Simulation summary

Y interstitial in a-TaN, relaxed from the largest voids, mean over sites
functional: r²SCAN
remark: a learned potential made the glass
Bader charge of Y at its equilibrium site: 1.81 e
Bader volume of Y at its equilibrium site: 12.7 Å³
magnetic moment on Y at its relaxed site: 0.0 μB
minimum interatomic distance to Y at its resting site: 2.26 Å

AlN (P63mc), cleavage through a sheet of Y on Al sites in the (10-10) plane, wurtzite structure, 1.62 Y per nm² or 1 per 4 primitive cells of the plane, neutral cell, cut between atomic planes 1.79 Å apart, with Al and N outermost on both sides, with Y on the relaxed surface after cleaving
functional: r²SCAN
Y Bader charge: 1.98 e
closest Y-N contact: 2.089 Å
z(Y) − z(topmost host atom): 0.47 Å

Y adatom on free-standing 1H-MoS2 monolayer with a MoS_6 vacancy, one Mo removed with all six nearest S, where it lands
functional: r2SCAN+rVV10
q_Bader(Y): 1.70 e
Y magnetic moment (Hirshfeld): 0.01 μB
total magnetic moment: 1 μB
shortest yttrium–molybdenum distance: 3.25 Å

BN (F-43m), Y_B at the (111) intrinsic stacking fault, charge 0
functional: r²SCAN
Q_Bader(Y), site nearest the fault plane: 1.92 e
distance between yttrium and its closest atom, for Y on the site nearest the fault plane: 1.992 Å
Q_Bader(Y), far from the fault: 1.89 e
shortest bond length of Y in the bulk-like region away from the fault: 1.97 Å
relaxation volume at a bulk-like site far from the fault plane: 18.3 Å³

GaN (P6_3mc), Y substituting for Ga at an extrinsic stacking fault (ESF) on (0001), charge 0
functional: r²SCAN
Q_Bader(Y), site nearest the fault plane: 1.98 e
distance between yttrium and its closest atom, for Y on the site nearest the fault plane: 2.176 Å
Q_Bader(Y), far from the fault: 2.00 e
shortest bond length of Y in the bulk-like region away from the fault: 2.178 Å
relaxation volume at a bulk-like site far from the fault plane: 11.5 Å³

HfZrO4 (Pc), Y on Zr's site next to interstitial H, polar orthorhombic phase, Hf and Zr in alternate (001) planes, charge 0, atom: Y with 7 O at 2.15 to 2.41 Å and 1 H at 2.42 Å, part of the defect
functional: r²SCAN
Y Bader charge q (ground state): 2.23 e

Y interstitial in a-Si3N4, charge 0, mean over cells' lowest sites
functional: r²SCAN
remark: a learned potential made the glass; the guest binds to a flaw of the glass in some cells; an electronic state is unsure; charge or spin leaves the guest in some cells
q_Bader(Y): 1.98 e
total magnetic moment: 1 μB

Y single atom on free-standing 1L h-BN with a four-atom vacancy cluster (one N plus three neighbours) terminated by 6 H, one per rim atom, where it lands
functional: r2SCAN+rVV10
q_Bader(Y): 0.32 e
Y magnetic moment (Hirshfeld): 0.77 μB
total magnetic moment: 1 μB
shortest yttrium–boron distance: 2.62 Å
shortest yttrium–nitrogen distance: 2.62 Å

Ir (Fm-3m), Y substituting for Ir at the (111) coherent twin boundary
functional: r²SCAN
Q_Bader(Y), site nearest the fault plane: 1.61 e
distance between yttrium and its closest atom, for Y on the site nearest the fault plane: 2.779 Å
Q_Bader(Y), far from the fault: 1.62 e
shortest bond length of Y in the bulk-like region away from the fault: 2.769 Å
relaxation volume at a bulk-like site far from the fault plane: 8.1 Å³

C-type Y2O3, oxygen–oxygen complex (O_i–O_i), charge -2
functional: r²SCAN
Bader effective charge of an individual Y atom at a distance of 4.3 Å from the defect center: 2.21 e
Bader effective charge of an individual O atom at a distance of 4.7 Å from the defect center: -1.44 e
O Bader charge averaged over 2 atoms located 4.9 Å from the center of the defect: -1.44 e

interstitial Y atom in amorphous hydrogenated silicon carbonitride, a-SiCN:H, containing 39 at.% H, charge 0, mean over cells' lowest sites
functional: r²SCAN
remark: the glass is a bond-switching model
q_Bader(Y): 1.85 e
total magnetic moment: 1 μB

Y interstitial in a-W2N, relaxed from the largest voids, mean over sites
functional: r²SCAN
remark: a learned potential made the glass
Bader effective charge of Y at the easiest hop's saddle, positive for electron loss: 1.84 e
Bader volume of Y at the saddle point of the lowest-barrier hop: 13.3 Å³
magnetic moment of Y at the saddle point of the lowest-barrier hop: 0.0 μB
shortest interatomic distance to Y at the saddle point of the minimum-barrier jump: 2.23 Å